HfO2: monoclinic HfO2 with 2 C and 1 N added, and 1 O removed, in charge state +1, structure ed9dbd | Our DFT code (PBEsol) | energy relative to the starting structure: -1.58 eV
HfGeTe [P4/nmm], face: (0 0 1) | r2SCAN | Wulff area ratio A$_{hkl}$/A$_{total}$ for the dominant form: 84 % | Wulff shape flatness: 11.83 | Wulff shape elongation: 1 | contribution of {001} to the surface area of the equilibrium crystal shape (ECS): 84 %
Ba$_{2}$InTe$_{5}$Y [Cmc2$_{1}$, No. 36] | r²SCAN+rVV10 | net magnetization: 0.00 μ_B/atom
TlLaS2 [R-3m] | HSE06 | calculated band gap: 2.61 eV
Li2TiCl6 [P-31m], (2-1-12) surface | r²SCAN+rVV10 | specific surface energy: 0.25 J m⁻²
O$_{9}$Pb$_{4}$Ta$_{2}$ [P3, No. 143] | r2SCAN | mass density: 9.49 g/cm3 | cohesive energy E$_{c}$: 5.57 eV atom⁻¹
Si: the Si(001) surface with 3 N and 2 O added, structure 16db6d | r2SCAN | energy relative to the starting structure: -0.31 eV
silicon-face (111) surface of cubic SiC with fluorine on two-thirds of its sites and bromine on one-third | PBEsol | surface grafting energy: -0.919 eV per site
Cs$_{3}$I$_{4}$Re$_{3}$S$_{4}$ [Fm$\bar{3}$m, No. 225] | r²SCAN+rVV10 | calculated band gap: 2.68 eV
rock-salt CaSe [Fm$\bar{3}$m, No. 225] | HSE06 | calculated direct gap E$_{g}$^dir: 4.03 eV | calculated E$_{g}$ (with SOC): 2.85 eV; vs experiment: smallest direct gap 4.9 eV (NaCl type, single crystal, 2 K, direct gap at X point), band gap 3.85 eV (NaCl structure, 2 K, indirect, X-Gamma)
BeCl$_{4}$Li$_{2}$ [Fd$\bar{3}$m, No. 227] | r2SCAN | E$_{ST}$ (hole): 0.94 eV | position of the hole polaron level relative to the valence band edge: 2.69 eV
Nb-doped WSe$_{2}$ (10^20.7 cm⁻³) grown at 1100 °C with an anion share of 0.6 | HSE06 with charged-cell correction | acceptor level above the valence band maximum: 0.139 eV
CN|Si1Ge1Si1|F with 20×10¹² holes per cm² | VASP (PBE, rigid bands) | Stark contribution to the band-gap shift: 10 meV | V$_{g}$: -5.50 V | capacitance-equivalent thickness (CET): 1.79 nm
Heusler GaNi$_{2}$Sc, neutral Ni vacancy (VNi) | r2SCAN | vacancy-induced change in total magnetic moment: 0.00 μB
(0001) Cd$_{3}$Cl$_{10}$Hg$_{2}$ surface [R$\bar{3}$m, No. 166] | r²SCAN+rVV10 | specific surface energy: 0.08 J m⁻²
AlNiYb [P$\bar{6}$2m, No. 189] | r2SCAN | mass density: 8.18 g/cm3 | energy relative to competing phases: 33 meV/atom | cohesive energy E$_{c}$: 3.90 eV atom⁻¹ | density of states at the Fermi energy: 1.10 per eV per atom